Simulation summary

* LaH2I (space group R-3m): SevenNet-0+D3(BJ) (machine-learned potential) stiffness matrix element C44 4.28 GPa, Poisson's ratio (Hill) 0.295
* Zn5S4Te (space group I-4): Stillinger-Weber (force field) stiffness matrix element C44 34.18 GPa, Poisson's ratio (Hill) 0.329, polycrystalline longitudinal elastic wave velocity vl 5.122 km s⁻¹, shear sound speed (polycrystalline) 2.585 km s⁻¹, Debye temperature from elastic wave velocities 309.7 K
* AlFeLa2C (space group P4/mmm): DFT-HSE06 (remark: doubtful) stiffness matrix element C44 43.21 GPa, Poisson's ratio (Hill) 0.257, polycrystalline longitudinal elastic wave velocity vl 4.807 km s⁻¹, shear sound speed (polycrystalline) 2.750 km s⁻¹, Debye temperature from elastic wave velocities 321.0 K
* scheelite-type VYO4: PET-MAD-S 1.6 (machine-learned potential) stiffness matrix element C44 60.34 GPa, Poisson's ratio (Hill) 0.316, polycrystalline longitudinal elastic wave velocity vl 6.973 km s⁻¹, shear sound speed (polycrystalline) 3.616 km s⁻¹, Debye temperature from elastic wave velocities 528.6 K [lab value: VYO4 (I41/amd): Poisson's ratio = 0.33 (single crystal, Nd-doped)]
* Hg4ZnS5 (space group I-4m2): Stillinger-Weber (force field) stiffness matrix element C44 21.58 GPa, Poisson's ratio (Hill) 0.363, polycrystalline longitudinal elastic wave velocity vl 3.766 km s⁻¹, shear sound speed (polycrystalline) 1.749 km s⁻¹, Debye temperature from elastic wave velocities 203.4 K
* YScSi (space group I4/mmm): SevenNet-l3i5 (machine-learned potential) stiffness matrix element C44 27.07 GPa, Poisson's ratio (Hill) 0.322, polycrystalline longitudinal elastic wave velocity vl 5.497 km s⁻¹, shear sound speed (polycrystalline) 2.820 km s⁻¹, Debye temperature from elastic wave velocities 331.3 K
* Mn2Ge (space group P-62m): MACE-MPA-0 (machine-learned potential) (remark: doubtful: it relaxed to a cell whose proportions differ from the given one's by over 8%) stiffness matrix element C44 84.55 GPa, Poisson's ratio (Hill) 0.283, polycrystalline longitudinal elastic wave velocity vl 4.725 km s⁻¹, shear sound speed (polycrystalline) 2.597 km s⁻¹, Debye temperature from elastic wave velocities 361.2 K
* Ti2Cr2CN3 (space group R-3m): MACE-MPA-0 (machine-learned potential) stiffness matrix element C44 181.8 GPa, Poisson's ratio (Hill) 0.252, polycrystalline longitudinal elastic wave velocity vl 8.717 km s⁻¹, shear sound speed (polycrystalline) 5.017 km s⁻¹, Debye temperature from elastic wave velocities 800.6 K